Simulation summary

compound, case, functional, remark, shortest bond from adsorbate C to surface Rh [Å]
C adatom on Rh(111) precovered with 6.0 N atoms per nm², lateral cell area: 1.01 nm², rev-vdW-DF2, the layer has a lower arrangement that the search missed, 1.83